Computed values

* In-Ga-Zn oxide (amorphous, 2:1:3 metal atomic ratio), In atom (neighbours O at 2.15, 2.16, 2.19 and 2.44 Å; nearest metal Zn at 3.03 Å; 1.8 Å from the defect) with the most spin in its sphere at an O vacancy with one H 3.0 Å away (charge 0; as H on metal; the missing O was bonded to 2 In and 2 Zn; the metals nearest to the vacant site are In at 1.8 Å, Zn at 2.1 Å, Zn at 2.1 Å, Zn at 2.5 Å and Zn at 3.4 Å): r2SCAN (remark: not checked against measurements; a learned potential made the glass; the structure isn't a minimum in HSE06; this method's Ga and In couplings were 30 to 70% too small in two measured radicals; the isotropic part lacks core polarization; this form is never the stable one in HSE06) ¹¹⁵In hyperfine tensor average (A_xx + A_yy + A_zz)/3 3031 MHz, smallest-magnitude principal value of the ¹¹⁵In hyperfine tensor 2959 MHz, ¹¹⁵In A-tensor principal value (middle by absolute value) 2963 MHz, A_max(¹¹⁵In) (hyperfine principal value of largest magnitude) 3170 MHz
* melt-quenched amorphous InGaZnO4 (quench rate 3 K/ps), In atom (neighbours O at 2.09, 2.19, 2.20 and 2.34 Å; H at 2.02 Å; nearest metal Ga at 3.07 Å; 2.02 Å from the defect) with the most spin in its sphere at an O vacancy with one H 4.1 Å away (charge 0; as H on metal; the missing O was bonded to 1 In, 1 Ga and 1 Zn; the metals nearest to the vacant site are In at 2.2 Å, Zn at 2.3 Å, In at 2.5 Å, Zn at 2.5 Å and Zn at 3.2 Å): r2SCAN (remark: not checked against measurements; a learned potential made the glass; the structure isn't a minimum in HSE06; it may ionize in a larger cell; this method's Ga and In couplings were 30 to 70% too small in two measured radicals; the isotropic part lacks core polarization; this form is never the stable one in HSE06) ¹¹⁵In hyperfine tensor average (A_xx + A_yy + A_zz)/3 2230 MHz, smallest-magnitude principal value of the ¹¹⁵In hyperfine tensor 2177 MHz, ¹¹⁵In A-tensor principal value (middle by absolute value) 2180 MHz, A_max(¹¹⁵In) (hyperfine principal value of largest magnitude) 2333 MHz
* In-Ga-Zn oxide (amorphous, 5:1:3 metal atomic ratio), In atom (neighbours O at 2.03, 2.12, 2.20, 2.22 and 2.25 Å; nearest metal Zn at 3.14 Å; 2.03 Å from the defect) at an O vacancy with one H 2.4 Å away (charge 0; as H on metal; the missing O was bonded to 2 In, 1 Ga and 1 Zn; the metals nearest to the vacant site are In at 2.0 Å, In at 2.0 Å, In at 2.6 Å, In at 3.3 Å and Ga at 3.5 Å): r2SCAN (remark: not checked against measurements; a learned potential made the glass; the structure isn't a minimum in HSE06; it may ionize in a larger cell; this method's Ga and In couplings were 30 to 70% too small in two measured radicals; the isotropic part lacks core polarization; this form is never the stable one in HSE06) ¹¹⁵In hyperfine tensor average (A_xx + A_yy + A_zz)/3 933 MHz, smallest-magnitude principal value of the ¹¹⁵In hyperfine tensor 899 MHz, ¹¹⁵In A-tensor principal value (middle by absolute value) 903 MHz, A_max(¹¹⁵In) (hyperfine principal value of largest magnitude) 997 MHz